First-principles data

Calculations on Cd4SSeTe2 [R3m] with PET-OMat-S (machine-learned potential) yield a V/N of 32.0 Å^3/atom.
With HSE06, we obtain for SrPd₂Pt₂Ag [Imm2] a V/N of 18.5 Å^3/atom.
With HISS+SOC, we obtain for Co₂NiSi₃ [C2/m] a V/N of 10.6 Å^3/atom.
With r2SCAN, we obtain for TiRuPtCu [Pmmm] a V/N of 13.8 Å^3/atom.